First-principles data

Crystal & Symmetry & Method & Calculated band gap [eV] \\
\hline
cubic Sc$_{3}$SiC & Pm$\bar{3}$m, no. 221 & OFR2 & 0.00 \\